DFT results

formula	system	theory	remark	CBM depth below vacuum [eV]
Bi₂Po₂S	2D sheet, bilayer, parallel stacking, Po over S	MS0	-	4.42
PbZnSeTe	sheet, two layers, parallel, Se over Zn	HISS	doubtful	4.34
S₂Sb₂Te	2D sheet, bilayer, parallel stacking, S over Te	TASK	-	4.43
At₂Pb	2D sheet, 2L, θ = 180°, At atop At	r²SCAN+rVV10	-	3.78
SeTe₂	2D sheet, parallel-stacked bilayer, Te on top of Te	mTASK	doubtful: a label or description may not fit the structure that was computed	4.91
HfSSe	2D sheet, two monolayers stacked with a 180° twist, selenium above sulfur	DFT-PBEsol	-	5.22
BSe	2D sheet, 2L, θ = 180°, Se atop Se	HSE06+D3	-	2.71
BrLuO	2D sheet, bilayer, parallel stacking, Br over Lu	r²SCAN+D3(BJ)	-	3.20
Sc₂Se₃	2D sheet, parallel-stacked bilayer with Se directly above non-interfacial Se	DFT (LDA)	-	5.14
SiP	sheet, two layers, turned 180°, P over a hollow	vdW-DF3-opt2	-	4.72
SSb₂Se₂	2D sheet	DFT (LDA)	-	4.89
Br₂Cd	2D sheet, parallel-stacked bilayer, Br on top of Br	HSE06@PBE	-	3.73
GaInSSe₂	2D sheet, two monolayers stacked with a 180° twist, selenium above indium	HSE06+D3(BJ)	doubtful: the run may have ended in a false, metastable or unconverged electronic or spin state	3.93
FI₂La	2D sheet, two monolayers stacked with a 180° twist, iodine above lanthanum	r²SCAN+D3(BJ)	-	3.68
Te2As2S	sheet, two layers, turned 180°, Te over S	rVV10	-	4.36
Po3Bi2	sheet	DFT (LDA)	-	4.57